DFT results

r²SCAN ΔSCF on HSE06 geometries gives an N atom (bonded to 4 Ga at 1.93 to 1.95 Å; 3.1 Å from the defect's centre; 1.4 Å into the GaN from the interface at the Ga face (0001) of GaN) at an N vacancy (charge +1; 3.9 Å into the GaN from the interface at the Ga face (0001) of GaN) in a stack of SiO2 on the polar faces of GaN (remark: atoms' shifts narrowly missed their lab check; one small model of the interface) a core-level N 1s binding-energy shift (relative to the same atom without the defect) of 0.38 eV. r²SCAN+rVV10 with PBEsol's Born charges and ε∞ predicts that SrZrO3 (perovskite, 8 f.u.) with Sc-for-Zr substitution (×1) and interstitial H (×1) (most stable configuration found, fully relaxed, P1 symmetry, pseudocubic a ≤ b ≤ c, clamped single-domain values at 0 K) (remark: this method missed its lab check; the cell is polar, so this may be a frozen ferroelectric's response) has a lowest principal static permittivity of 27.8, a middle principal static permittivity of 31.3 and a highest principal static permittivity of 35.5. rev-vdW-DF2 gives the reaction Pt(CH3)* → Pt(CH2)* + H* on Pt(111) (remark: the barrier may be too low, as DFT didn't follow the whole path) a C-H distance in the transition state (breaking bond) of 1.44 Å, a magnitude of the transition state's imaginary frequency (rigid slab) of 757 cm-1, a net Bader charge on the adsorbate in the transition state of 0.09 e and a zero-point correction to the forward barrier of -0.10 eV. transition-state theory on r²SCAN+rVV10 gives the ligand transfer F* + SiCl3(CH3) → Cl* + SiFCl2(CH3), which hands Cl to a top Hf atom (originally bonded to 5 F and 1 O) on non-crystalline HfO2 with 6.7 F atoms per square nanometre (1.19 nm² slab cell) (remark: this method missed its lab check on barriers; one patch of a glass that a learned potential made; the barrier may be largely the molecule's release from another site; the surface is metastable, as it has a lower form) a log10 of the rate of crossing the barrier in s⁻¹ (from the gas at 1 Torr, per free site, 150 °C) of -1.7, a log10 of the rate of crossing the barrier in s⁻¹ (from the gas at 1 Torr, per free site, 250 °C) of -1.4, a log10 of the rate of crossing the barrier in s⁻¹ (from the gas at 1 Torr, per free site, 350 °C) of -1.1, a log10 of the rate constant of crossing the barrier in s⁻¹ (from the adsorbed state, 150 °C) of 1.7, a log10 of the rate constant of crossing the barrier in s⁻¹ (from the adsorbed state, 250 °C) of 3.6 and a log10 of the rate constant of crossing the barrier in s⁻¹ (from the adsorbed state, 350 °C) of 4.9. HSE06 (relaxed in HSE06) gives interstitial O in amorphous InGaZnO4 of low density (5.53 g/cm³) (at a site where it rests at charge 0 as a peroxide ion, with O bonded to Zn at 2.00 Å, In at 2.16 Å, and O bonded to Zn at 2.06 Å, Zn at 2.11 Å, In at 2.28 Å) (remark: a learned potential made the glass; not checked against measurements, and a related check on crystals missed; one site in one model) a transition level below conduction band (0/-1) of 0.52 eV and a transition level above valence band (0/-1) of 2.13 eV. DFT (r2SCAN) gives an In atom (bonded to 4 O; to 5 O without the defect; 3.39 Å from the defect) at an O vacancy (charge +2; the missing O was bonded to 2 In and 1 Zn; nearest metals Zn at 2.1 Å, In at 2.5 Å, In at 2.5 Å, Zn at 2.6 Å and In at 3.4 Å) in amorphous In-Zn oxide (In:Zn = 5:1) (remark: not checked against measurements; a learned potential made the glass; without the cell's charged background, about 0.2 eV higher per unit of positive charge; with the core hole its sign may differ) an initial-state In 1s binding-energy shift (relative to its element's mean in the defect-free film) of 0.24 eV and an initial-state In 1s binding-energy shift (relative to the same atom without the defect) of -0.12 eV. RPBE//rev-vdW-DF2 predicts that the reaction Mo(C6H6)2* → Mo(C6H6)* + C6H6* on Si-terminated tetragonal MoSi2(112) precovered with 6.1 Cl per nm² (1.65 nm² cell) (remark: the barrier may be too high, as the path starts above the reactants' lowest state; the surface itself rearranges; the layer rearranges into a higher form than its reference, and a lower one may exist; the search may have missed a lower arrangement of the layer; may include a further rebuilding of the surface; the clean surface's value is doubtful; only an estimate, as no saddle converged) has an energy of the transition state less that on the clean surface, both relative to the gas of 1.25 eV. r²SCAN + T-matrix gives an interstitial B atom in zinc-blende GaAs (charge state +1) (remark: not checked against measurements; the defect's scattering is probably a little low; a charged defect's resonance can depend on the cell's size) a lowest resonant phonon-scattering frequency (sharp or broad, from the scattering phase shifts) of 1.8 THz. hybrid DFT (HSE06) gives an interstitial N atom in bixbyite In2O3 (total magnetic moment 0 μB for q = +3 and 1 μB for q = +2) (remark: from an extrapolated curve; such values missed their lab check) a relaxation energy (charge +2, from the geometry of charge +3) of 1.57 eV and a Huang Rhys factor (charge +2, from the geometry of charge +3) of 36. HSE06//r²SCAN+rVV10 predicts that the removal of one surface atom as H2O(g) on hydroxylated monoclinic ZrO2(001) with 7.5 μ-OH per nm², after adsorbing 7.5 HF/nm² (1.07 nm² slab cell) (remark: not checked against measurements; a rebuilt layer, which a real surface needn't reach; an upper bound) has a removal energy (at the easiest site found, with any ligands taken from the surface) of 0.66 eV. r²SCAN with HSE06 band edges gives N replacing O in antiferroelectric PbZrO3 (Wyckoff 4f, 2 Zr neighbours at mean 2.05 Å, best-case growth, Δμ_N = -1.03 eV, Δμ_O = -2.49 eV (elemental reference)) (remark: not checked against measurements) a formation energy with Fermi level at valence band top (charge +4) of -0.53 eV, a formation energy with Fermi level at valence band top (charge +3) of 0.55 eV, a formation energy with Fermi level at valence band top (charge +2) of 1.45 eV, a formation energy with Fermi level at valence band top (charge 0) of 3.88 eV, a formation energy with Fermi level at valence band top (charge -1) of 4.83 eV and a formation energy with Fermi level in mid gap of 2.91 eV. DD-PBE0 gives H interstitial in 1:1:1 (In:Ga:Mg) amorphous In-Ga-Mg oxide (averaged over sites) (remark: a learned potential made the glass; not checked against measurements; some of its traps are shallow in r2SCAN, and may ionise in a larger cell) an energy as a hydroxyl beside two trapped electrons less that as a hydride (charge -1) of -0.45 eV. HSE06 on r²SCAN geometries predicts that the 24 Ga atoms in amorphous In-Ga-Zn oxide (In:Ga:Zn = 3:2:1) (defect-free, quenched sample 8) (remark: such values missed their lab check; a learned potential made the glass) has a mean size of the quadrupole coupling C_Q of ⁷¹Ga (over all) of 15.1 MHz, a mean size of the quadrupole coupling C_Q of ⁷¹Ga (over the 15 bonded to 4 O) of 16.5 MHz and a mean size of the quadrupole coupling C_Q of ⁷¹Ga (over the 9 bonded to 5 O) of 12.9 MHz. DFT (r2SCAN) predicts that an O atom (bonded to 2 In and 1 Ga; to 2 In and 2 Ga without the defect; 2.80 Å from the defect) at an O vacancy (charge +2; the missing O was bonded to 3 Ga; nearest metals Ga at 2.2 Å, Ga at 2.5 Å, Ga at 2.6 Å, Ga at 2.8 Å and Ga at 3.1 Å) in amorphous In-Ga oxide (In:Ga = 2:1) (remark: such values missed their lab check; a learned potential made the glass; the structure isn't a minimum in HSE06) has a quadrupole coupling C_Q of ¹⁷O of 3.85 MHz and a field-gradient asymmetry η of 0.84. r²SCAN with a full core hole gives an O atom (neighbours Ga at 1.88 Å (which has 4 O), Ga at 1.89 Å (4 O), In at 2.23 Å (6 O)) in amorphous oxide of In and Ga in the atomic ratio 3:1 (quenched, defect-free, sample ID 5, 1 eV broadening applied, energy calibrant: measured ZnO peak) (remark: such values missed their lab check; a learned potential made the glass) an onset of the O K-edge absorption (where the cross-section reaches 0.25 Mb) of 532.43 eV, a centroid of the O K-edge absorption (over 528 to 548 eV) of 538.50 eV and a peak energy of the O K-edge absorption (the only peak) of 534.7 eV. r²SCAN on HSE06 geometries gives Mg on Si's site next to interstitial K in α-quartz SiO2 (P3221) (charge 0, spin 1/2, about C1 symmetry, nucleus: Si with 4 O at 1.60 to 1.63 Å, 1.63 Å from the atom with the most spin) (remark: HSE06, which gave the structure, may spread the hole too far) a net spin on the atom (in its Voronoi cell) of -0.005 electrons. PBEsol ΔSCF on r²SCAN+rVV10 geometries predicts that a Ga atom (in C2H6Ga; bonded to 2 C, and to Br of the surface) of reacted GaMe3 (split into C2H6BrGa (with Br from the slab, with no bond to the surface) and CH3 (on Si)) on Br-terminated Si(100)-(2×1) (one Br per dimer atom) (adsorption density 0.85 nm⁻²) (remark: its lab check passed, but had no case like this; its calibration, in a metal, may not carry over; other products may be lower) has a core-level Ga 2p3/2 binding energy (from the vacuum level of the adsorbate-free surface, calibrated to one measured line) of 1122.82 eV. DFT (r2SCAN) predicts that the Si-N pair (Si on Mo's site and interstitial N) in Mo (Im-3m) (108-site supercell, 1.76 Å apart, sharing no host neighbours, N beside 5 Mo) (remark: not checked against measurements; the interaction reaches far, so further shells and periodic images may matter) has a binding energy (positive if they attract) of 0.710 eV. RPBE ΔSCF on r²SCAN+rVV10 geometries predicts that a Xe atom (bonded to Cu of the surface) of reacted XeF2 (split into Xe (on Cu) and 2 × F (on Cu)) on pristine copper (100) substrate (adsorption density 0.99 nm⁻²) (remark: not checked against measurements; other products may be lower) has a core-level Xe 3d5/2 binding-energy shift (relative to Xe bonded to 2 F in gaseous XeF2, after adding the adsorbate-free surface's work function) of -4.88 eV. RPBE//r²SCAN+rVV10 gives the etch step *TiCl2 + HCl(g) → *TiCl2-Cl + H (on 1 O), where Cl is shared with Ti (HCl splitting its H-Cl bond) on chlorine-terminated rutile TiO2 (110) facet with 2.6 bridging and 2.6 singly coordinated Cl per nm² (starting coordination of one Ti at the site: 4 O at 1.83, 1.84, 1.96, 2.01 Å + 2 Cl at 2.47, 2.50 Å, A_cell = 1.15 nm²) (remark: not checked against measurements; includes the strain of a crowded layer; other bonds change too; sensitive to the slab's thickness; the product isn't quite the equation's) a reaction energy (from the separated reactants to the product) of 0.76 eV. DFT-PBEsol predicts that W solute at the fcc Ir Σ3 (111)[1-10] STGB (coherent twin) (number of solute atoms per unit GB area = 1.3 nm⁻²) (remark: the same calculation in r2SCAN missed its lab check) has a segregation energy from its most stable site in bulk Ir (negative if bound) (most stable site) of -0.08 eV. RPBE//rev-vdW-DF2 gives the reaction SiCl3CH3* → CH3* + SiCl3* on Si/Ti-terminated C54-TiSi2(131) (axes a < b < c) (remark: not checked against measurements) a reaction energy (each species adsorbed separately) of -0.62 eV. DFT (r2SCAN) gives a free-standing 1.08 nm thick (001) film of Al3Zr (I4/mmm) (D023 structure, 7 atomic layers, both faces Al-terminated and cut 2.14 Å above the next Al/Zr layer, 300 K, current along [010], by projection on atomic spheres) a share of the ballistic conductance (layer 1 from the top, Al) of 17.5 %, a share of the ballistic conductance (layer 2 from the top, Al) of 4.0 %, a share of the ballistic conductance (layer 3 from the top, Zr) of 24.7 % and a share of the ballistic conductance (layer 4 from the top, Al) of 7.7 %. hybrid DFT (HSE06) gives an O-site vacancy complexed with Y replacing Hf in HfZrO4 (Pc, no. 7) (polar orthorhombic phase, Hf and Zr in alternate (001) planes, charge 0, spin 1/2, on the O site with 2 Hf and 1 Zr at a mean 2.11 Å, about C1 symmetry, nucleus: O with 2 Hf at 2.08 to 2.34 Å and 2 Zr at 2.17 to 2.22 Å, 2.22 Å from the atom with the most spin) an isotropic ¹⁷O hyperfine coupling a of -13.1 MHz, an axial ¹⁷O hyperfine coupling b (A∥ = a + 2b) of -4.43 MHz, a net spin on the atom (in its Voronoi cell) of 0.072 electrons, a net s spin on the atom (in its PAW sphere) of 0.001 electrons and a net p spin on the atom (in its PAW sphere) of 0.017 electrons.